GaAl2P3 (P3m1), (11-20) surface, 5.8 Å film
functional: DFT-PBEsol
electron affinity χ: 5.21 eV

Ga5As2Sb3 (Imm2), (100) surface, 8.4 Å film
functional: DFT-r2SCAN
electron affinity χ: 3.89 eV

ZrO2 (zirconia) (P4_2/nmc), (100) surface, 7.2 Å film
functional: HSE06@PBE
electron affinity χ: 1.70 eV
experiment: ZrO2 (phase not stated): electron affinity = 2.4 eV

BiSb3SeTe5, sheet
functional: DFT-r2SCAN
electron affinity χ: 4.23 eV

rutile zinc fluoride (P4_2/mnm), (001) surface, 4.8 Å film
functional: HSE06@PBE
electron affinity χ: 3.73 eV

Ga6Se5S, sheet
functional: DFT (LDA)
remark: doubtful
electron affinity χ: 3.71 eV

TlI (thallium iodide) (Cmcm), sheet, 1 layer
functional: HSE06@PBE
electron affinity χ: 2.28 eV
experiment: TlI (Cmcm): electron affinity = 3 eV (p-type)

Ge2SSe (Pmc21), sheet, 2 layers
functional: DFT-PBEsol
remark: doubtful
electron affinity χ: 3.69 eV

LiCuS2 (Pnnm), (100) surface, 11.7 Å film
functional: HSEsol
electron affinity χ: 5.26 eV

HfPtS2Se2 (Pm), sheet, 2 layers
functional: DFT-PBEsol
remark: doubtful
electron affinity χ: 5.60 eV

In4As3Sb (P3m1), (11-20) surface, 11.1 Å film
functional: DFT-HSE06
electron affinity χ: 4.05 eV

LiH (lithium hydride) (Fm-3m), (110) surface, 14.1 Å film
functional: LAK
electron affinity χ: 0.89 eV

SC16 gallium arsenide, (110) surface, 12.2 Å film
functional: WC
electron affinity χ: 4.26 eV
experiment: GaAs (F-43m): electron affinity = 4.07 eV (single crystal, (110) face, photoelectric threshold minus gap)

Zr2N2O (Pnma), (001) surface, 16.8 Å film
functional: WC
electron affinity χ: 3.99 eV

GaAlAs2 (Pmn21), (110) surface, 7.2 Å film
functional: DFT-PBEsol
electron affinity χ: 3.85 eV

α-quartz germanium dioxide, (0001) surface, 5.6 Å film
functional: HSE06@PBE
electron affinity χ: 5.42 eV

HfSiO4 (hafnium silicate) (F-43m), (110) surface, 8.7 Å film
functional: DFT-PBEsol
electron affinity χ: 5.02 eV

LiAlO2 (P41212), (001) surface, 14.1 Å film
functional: PBE0@PBE
electron affinity χ: 1.70 eV

Sr2Cl2BrI (R3m), (11-20) surface, 9.6 Å film
functional: revPBE+D3
electron affinity χ: 2.20 eV

wurtzite zinc telluride, (10-10) surface, 3.7 Å film
functional: HSE06@PBE
electron affinity χ: 2.78 eV
experiment: ZnTe (F-43m): electron affinity = 3.5 eV (approximate value)

AlB2N3 (Cm), (010) surface, 7.9 Å film
functional: HSE06@PBE
electron affinity χ: 2.36 eV

Ga4TeSeS2, sheet
functional: DFT-r2SCAN
remark: doubtful
electron affinity χ: 3.97 eV

GaSb (gallium antimonide), (110) surface, 13.0 Å film
functional: SCAN
electron affinity χ: 4.13 eV
experiment: electron affinity = 4.06 eV (single crystal, (110) face, photoelectric threshold minus gap)

GeSb2Te4 (GST124) (R3m), sheet, 1 layer
functional: rev-vdW-DF2
remark: doubtful
electron affinity χ: 4.38 eV